Formula	Space group	System	Theory	Result
Fe3YSr2O9	P-3m1, trigonal	-	DFT-r2SCAN	crystal density 5.723 g/cm³; mean distance to the closest neighbouring atom 2.059 Å; unit cell dimension a 5.410 Å; lattice constant c 6.589 Å; avg. NN distance at the Y site (12 neighbors) 2.658 Å
Mo5Nb4Ti	P4/mmm, tetragonal	-	GAM	E_f -0.08 eV atom⁻¹
CH6BF4N3	R3m, rhombohedral	pressurized to 1 GPa	PET-OMat-S+D3(BJ) (machine-learned potential)	lowest zone-center optical phonon frequency (negative if imaginary) 72.59 cm^-1
Co6NiGe	P-6m2, hexagonal	+0.75% biaxial strain parallel to (0001)	SevenNet-l3i5 (machine-learned potential)	atomic volume 11.3 Å^3/atom
Si2H4O2SSe	Pc, monoclinic	-	rVV10	calculated E_g (direct) 2.901 eV
Mn2B	I4/mcm, tetragonal	uniaxial [100] strain of -3%	AM05	density of states within about 0.2 eV of the Fermi energy 0.830 states/eV per atom
Sc3Ti5N8	R-3m	-2% uniaxial strain along [1-100]	N12	density of states within about 0.4 eV of the Fermi energy 0.372 states/eV per atom
CSi4	Imm2, orthorhombic	-	DFT-r2SCAN	atomic volume 15.6 Å^3/atom